DFT results

[DFT (PBE)] MoNb, thin film exposing the (100) face, thickness of about 8 Å, with substitution of the outermost Mo by W: theoretical energy gap = 0.00 eV
[DFT (LDA)] In2TeSe (Cm) (remark: doubtful: the gap is so narrow that the bands may be crossed or inverted): theoretical Eg^dir = 0.114 eV
[DFT (r2SCAN)] Pd2LaGe2 (I4/mmm): density of states within about 0.2 eV of the Fermi energy = 0.508 states/eV per atom
[hybrid DFT (HSE06)] 2H-copper aluminum oxide, (11-20) slab, 7.2 Å thin film: VBM depth below vacuum = 5.67 eV
[r2SCAN+rVV10] Al3Ni2Co (P-3m1), (10-10) slab, 14.0 Å thin film (remark: doubtful: it includes the strain energy of another functional's geometry): surface energy γ = 2.46 J/m2
[PBEsol+U] ZnCdSe2 (Pmc2_1), (010) slab, 14.4 Å thin film: VBM depth below vacuum = 5.72 eV
[PBE0@PBE] hafnium silicate (Cmmm): theoretical energy gap = 4.43 eV; vs measured: HfSiO4 (amorphous): band gap = 6.0 eV
[GW (G0W0 from PBEsol)] α-quartz germanium dioxide (P3_221): theoretical energy gap = 5.71 eV; vs measured: band gap = 6.6 eV (hexagonal, quartz type)
[DFT (PBE)] In (Cmce), (001) surface, 5.1 Å film (remark: doubtful): density of states within about 0.2 eV of the Fermi energy = 0.530 states/eV per atom
[MACE-MPA-0 (machine-learned potential)] Cs6O2ICl (P-6m2), (11-20) slab, 16.2 Å thin film: surface energy γ = 0.06 J/m2
[DFT (LDA)] In2GaSb3Te9, sheet (remark: doubtful): VBM depth below vacuum = 4.93 eV
[PBE0@PBE] Zr2Hf3S9Se (Cm), 2D sheet, 1 ML: theoretical Eg^dir = 2.783 eV
[PET-OMat-S (machine-learned potential)] hafnium titanate (P2/c): average volume per atom = 12.9 Å^3/atom
[PBE+D3(BJ)] InGaAsSb (R3m), Hg substituting for In, 1 in 7: theoretical energy of the lowest unoccupied state relative to the highest occupied state = 0.000 eV
[r2SCAN+D3(BJ)] AuBr (P42/ncm), sheet, 1 layer: cleavage energy Ecl = 0.27 J/m2
[DFT (PBEsol)] Nb3Ti2CN4 (Immm), (010) slab, 4.3 Å thin film: density of states within about 0.2 eV of the Fermi energy = 0.564 states/eV per atom
[PBE+D3(BJ)] SiC3 (R3m), (11-20) slab, 7.1 Å thin film (remark: doubtful: it includes the strain energy of another functional's geometry): surface energy γ = 2.60 J/m2
[PET-OMat-S (machine-learned potential)] TiHf2CN2 (P-3m1), (10-10) slab, 8.3 Å thin film: surface energy γ = 2.57 J/m2
[hybrid DFT (HSE06)] Pt6TeSe10S, 2D sheet: theoretical energy gap = 1.88 eV
[LDA+U] TiHfPbCaO6 (I-4) (remark: doubtful): CBM effective mass = 1.06 mₑ
[DFT (r2SCAN)] MoPAs (Cmc2_1), (010) slab, 11.6 Å thin film: work function φ = 4.88 eV
[DFT (PBEsol)] VTaCdO6 (Cm), (010) slab, 7.4 Å thin film: electron affinity = 4.42 eV
[DFT (PBE)] B11 CuTi: theoretical energy gap = 0.00 eV
[DFT (PBEsol)] SnSiGe2 (I-42d), (110) slab, H-terminated 4.1 Å slab: theoretical Eg^dir = 1.956 eV
[PBE+D3(BJ)] PbSiN2 (P3m1), 2D sheet, 2-layer-thick film: theoretical energy gap = 0.00 eV
[DFT (r2SCAN)] AuAg (P6_3/mmc): ΔEf = -0.05 eV/atom; vs measured: Ag0.5Au0.5 (alloy, Fm-3m): formation enthalpy = -0.95 kcal/mol (solid solution)
[DFT (PBEsol)] C54 titanium disilicide, (100) slab, 6.0 Å thin film: surface energy γ = 2.40 J/m2
[r2SCAN+D3(BJ)] Mo3WS4Se4 (R3m): ΔEf = -0.87 eV/atom
[PBE+D3] SnSSe (Cm), 2D sheet, 2-layer-thick film (remark: doubtful): electron affinity = 5.29 eV
[DFT (PBE)] Cu2AuAsSe2S2 (Cmm2): ΔEf = -0.06 eV/atom
[DFT (PBEsol)] Zn3MgO4 (Pmm2), neutral magnesium monovacancy (V_Mg), biaxially strained by -1% in the (001) plane, cell of 32 atoms: average displacement of first-nearest-neighbor atoms away from the defect site = 0.188 Å, largest atomic shift in the host crystal = 0.198 Å
[rev-vdW-DF2] FeCl2 (R-3m), sheet, 3 layers: net magnetic moment μ = 1.33 μB per atom